Simulation summary

At the DFT-PBEsol level, RhGe2 (Fm-3m, cubic) shows a bulk modulus of 141 GPa.

At the vdW-DF2 level, Pb3GeSn2 (P3m1, trigonal) shows a calculated band gap of 0.00 eV.

According to hybrid DFT (HSE06), aluminium vanadate (AlVO4) (I41/amd, tetragonal) (with the lattice vectors of ScVO4) has a mean distance to the nearest neighbour of 1.788 Å and a mean distance from the Al site to its 8 nearest neighbours of 2.259 Å.

According to DFT (r2SCAN), InAu2Sb (P4/mmm, tetragonal) has a volume of 23.0 Å³/atom.

According to OFR2, Sr2RuFeO6 (C2/m, monoclinic) has a net magnetic moment of 0.64 μB/atom.

At the DFT (r2SCAN) level, Zr2Co2Sn (P4/mbm, tetragonal) (uniaxial strain ∥ [001]: +1.5%) shows a calculated band gap of 0.00 eV.

At the PBEsol+SOC level, Cr2Ga2SeS5 (Cm, monoclinic) (ferromagnetic (001) planes stacked antiferromagnetically) shows a calculated smallest direct gap of 1.035 eV.

According to rev-vdW-DF2, Ga2STe2 (C2/m, monoclinic) ([001]–[010] shear strain: +1.2%) has a hole mass (harmonic mean over directions) of 0.352 m_e, an energy relative to the unstrained cell of 0.104 meV/atom and a shear stress of 0.088 GPa.